Computed values

r2SCAN+rVV10 gives C7H3AgN2O6 (space group P21/c, No. 14) a bulk over shear modulus of 2.64, a longitudinal sound speed of 3.74 km/s, a transverse sound speed of 1.88 km/s, a mean sound speed of 2.10 km/s, a Debye temperature of 288 K and a minimum lattice thermal conductivity of 0.88 W/(m K). r²SCAN predicts that MgPtGa4 (space group Cmcm, No. 63) (remark: metallic, and in good metals electrons carry most of the heat) has a bulk over shear modulus of 2.98, a longitudinal sound speed of 3.99 km/s, a transverse sound speed of 1.92 km/s, a mean sound speed of 2.16 km/s, a Debye temperature of 248 K and a minimum lattice thermal conductivity of 0.65 W/(m K). r²SCAN predicts that V2MoAl (space group Ama2) (remark: metallic, and in good metals electrons carry most of the heat) has a bulk over shear modulus of 2.53, a longitudinal sound speed of 6.60 km/s, a transverse sound speed of 3.36 km/s, a mean sound speed of 3.77 km/s, a Debye temperature of 463 K and a minimum lattice thermal conductivity of 1.3 W/(m K). r²SCAN gives Sc9Hf2Zr (space group P4/mmm, No. 123) (remark: metallic, and in good metals electrons carry most of the heat) a bulk over shear modulus of 1.86, a longitudinal sound speed of 4.73 km/s, a transverse sound speed of 2.65 km/s, a mean sound speed of 2.95 km/s, a Debye temperature of 304 K and a minimum lattice thermal conductivity of 0.67 W/(m K).